Computed values

Compound & Space group & Case & Functional & Remark & Result \\
\hline
Ta2NbW2Mo4 & C2/m & - & r2SCAN & - & D(E) averaged from about 0.2 eV below to about 0.2 eV above E$_{F}$ 0.412 states/eV per atom \\
orthorhombic copper metagermanate & - & - & rev-vdW-DF2 & - & formation enthalpy -1.30 eV atom⁻¹ \\
AmO2 & Fm-3m & N substituting for O, 1 in 16 & PBEsol+SOC & doubtful & D(E) averaged from about 0.4 eV below to about 0.4 eV above E$_{F}$ 0.881 states/eV per atom \\
rhombohedral AlCu$_{2}$Ba & R$\bar{3}$m, no. 166 & (10$\bar{1}$0) slab, t$_{film}$ = 6.2 Å & r2SCAN & - & D(E) averaged from about 0.2 eV below to about 0.2 eV above E$_{F}$ 0.505 states/eV per atom \\
tetragonal Co$_{2}$ZrP$_{2}$ & I4/mmm, no. 139 & (100) slab, t$_{film}$ = 7.3 Å & HSE06 & - & D(E) averaged from about 0.2 eV below to about 0.2 eV above E$_{F}$ 0.299 states/eV per atom; DOS spin polarization near E$_{F}$ -6.43 %; largest single-site spin moment (m$_{max}$) 1.286 Bohr magnetons \\
tetragonal ZnLaCa & I4mm, no. 107 & - & r2SCAN & - & mean atomic volume 30.6 Å³/atom \\
orthorhombic GaFe$_{5}$ & Cmmm, no. 65 & - & HSE12 & - & magnetic moment per atom 2.38 μ_B/atom \\
WPd2 & Immm & (100) surface, 6.9 Å film & PBEsol & - & D(E) averaged from about 0.2 eV below to about 0.2 eV above E$_{F}$ 0.932 states/eV per atom \\
tetragonal TiRbCs$_{2}$F$_{6}$ & I4/m, no. 87 & $\mathrm{Cl_{F}}$ center (6-fold site), 1 of 18 replaced & r2SCAN & doubtful: the run may have ended in a false, metastable or unconverged electronic or spin state & substitution energy E$_{sub}$ 2.14 eV \\
TiRhCuAl & F-43m & neutral Ti vacancy, 32-atom cell, from the pure elements & LDA & doubtful: it includes the strain energy of another functional's geometry & E$_{form}$ 2.26 eV \\
rhombohedral Zn$_{2}$CuBa & R3m, no. 160 & - & r2SCAN & - & formation enthalpy -0.19 eV atom⁻¹ \\
Pd6ZnSi & I4/mmm & (100) surface, 10.1 Å film & r2SCAN+rVV10 & - & theoretical E$_{g}$ 0.00 eV \\